- wurtzite GaN (P63mc), W on Ga's site, net spin 0 μB at charge +3 and 1 μB at charge +2: r2SCAN + one-dimensional multiphonon theory with HSE06 coupling (remark: from an extrapolated curve; other routes probably dominate; depends on where the coupling is taken; such values missed their lab check badly, and real capture can be far faster) direct non-radiative multiphonon capture cross-section for electrons at 300 K, defect initially in charge state +3 2.3e-17 cm²
- monoclinic HfO2 (P21/c), Te on O's site, on the O site with 3 Hf neighbours at a mean 2.08 Å, net spin 1 μB at charge +1 and 0 μB at charge 0: r2SCAN + one-dimensional multiphonon theory with HSE06 coupling (remark: it has rearranged away from the named sites; one charge is never the lowest (negative U); other routes probably dominate; depends on where the coupling is taken; such values missed their lab check badly, and real capture can be far faster) direct non-radiative multiphonon capture cross-section for electrons at 300 K, defect initially in charge state +1 5.4e-20 cm²
- 4H-silicon carbide, Be on the C site, quasi-cubic (k) C site, total magnetic moment 2 μB for q = +2 and 3 μB for q = +1, metastable configuration for q = +2: HSE06 + one-dimensional multiphonon theory (remark: it has rearranged away from the named sites; one charge is never the lowest (negative U); one vibration describes it poorly; other routes probably dominate; such values missed their lab check badly, and real capture can be far faster) direct non-radiative multiphonon capture cross-section for electrons at 300 K, defect initially in charge state +2 1.9e-21 cm², direct non-radiative multiphonon capture cross-section for electrons at 150 K, defect initially in charge state +2 2.5e-21 cm², direct non-radiative multiphonon capture cross-section for electrons at 450 K, defect initially in charge state +2 2.5e-21 cm², direct multiphonon rate coefficient for electron capture at T = 300 K into the defect with initial charge q = +2 3.6e-14 cm³/s, Ea of the electron capture cross section around 300 K, defect initially in charge state +2 0.01 eV
- β-Si3N4 (P63/m), N on Si's site, net spin 1 μB at charge -2 and 0 μB at charge -3: HSE06 + one-dimensional multiphonon theory (remark: the carrier changes its orbital on the way; from an extrapolated curve; other routes probably dominate; depends on where the coupling is taken; such values missed their lab check badly, and real capture can be far faster) direct multiphonon-emission cross section for valence-band hole capture at 300 K, q = -3 4e-16 cm², direct multiphonon-emission cross section for valence-band hole capture at 150 K, q = -3 4.8e-16 cm², direct multiphonon-emission cross section for valence-band hole capture at 450 K, q = -3 6.5e-16 cm², hole capture coefficient Cp at 300 K by direct multiphonon capture, initial charge state -3 4.7e-09 cm³/s, apparent activation energy Eσ for hole capture at charge -3, from the cross-section near 300 K 0.01 eV